| Compound | Symmetry | Method | Remark | Conventional unit cell angle β [degrees] |
|---|---|---|---|---|
| GaAgSeSO<sub>8</sub> | Cm, #8 | DFT-r2SCAN | doubtful: two programs disagree under PBEsol | 91.97 |